Calculated properties

r2SCAN meta-GGA gives the point defect S_As in potassium lithium arsenide (KLi₂As) in #166 (1 out of 16) (remark: doubtful) a substitutional energy of -0.5 eV. DFT (PBEsol) predicts that the point defect Cd_Mg (site 1 of 4) in Mg₉In₂Sn intermetallic in #123 (1 out of 36) has a substitutional energy of 0.1 eV. HSE06 hybrid DFT predicts that the point defect Hf_Sn in strontium orthostannate (Sr₂SnO₄) in #138 (1 out of 4) has a substitutional energy of -5.8 eV. r2SCAN+D4 predicts that the point defect Hg_Sb in paraelectric antimony sulfide iodide in #62 (1 out of 8) has a substitutional energy of 1.8 eV. DFT (PBEsol) predicts that the point defect Sb_Si (4-fold site) in lanthanum palladium silver silicide (La₂Pd₄AgSi₃) in #115 (1 out of 12) has a substitutional energy of -0.5 eV. MS-B86bl predicts that Cu substituting for Zn (site 1 of 6) in Mg2Zn6S7Se in Cm (1 in 12) (remark: doubtful: it includes the strain energy of another functional's geometry) has a substitutional energy of 1.9 eV. HSE06 hybrid DFT predicts that vanadium substituting for Nb (4-fold site) in pentaniobium trisilicide (Nb₅Si₃) in #69 (1 out of 20) has a substitutional energy of 0.1 eV. DFT (PBEsol) gives the point defect S_O (next to 3 Ga) in scandium indium gallium oxide (ScInGa₂O₆) in #8 (1 out of 18) a substitutional energy of 1.8 eV. HSE06 hybrid DFT predicts that Au substituting for Al in CuAlTe2 in I-42d (1 in 10) (remark: doubtful) has a substitutional energy of 2.2 eV. DFT-LDA gives the point defect Bi_Sn in chalcopyrite cadmium tin arsenide in #122 (1 out of 8) (remark: doubtful: it includes the strain energy of another functional's geometry) a substitutional energy of 1.1 eV. r2SCAN meta-GGA gives Pt substituting for Be in BeTe in F-43m (1 in 16) a substitutional energy of 2.1 eV. r2SCAN+SOC gives Hf substituting for Nb (8-fold site) in Nb5W4 in I4/mmm (1 in 15) a substitutional energy of 0.3 eV. SevenNet-l3i5 (machine-learned potential) gives the point defect P_N in lanthanum zinc nitride (La₂ZnN₂) in #139 (1 out of 10) a substitutional energy of 0.5 eV. vdW-DF-cx gives Hf substituting for Ta (site 1 of 2) in 4Hc-TaSe2 in P63mc (1 in 16) (remark: doubtful: it includes the strain energy of another functional's geometry) a substitutional energy of -0.7 eV. PET-OMat-S (machine-learned potential) gives Br substituting for Se in Pd5InSe in P4/mmm (1 in 4) a substitutional energy of 1.5 eV. BEEF-vdW predicts that the point defect Cd_Al in Ti₃Cu₄Al₂ intermetallic in #164 (1 out of 8) (remark: doubtful: it includes the strain energy of another functional's geometry) has a substitutional energy of 1.2 eV.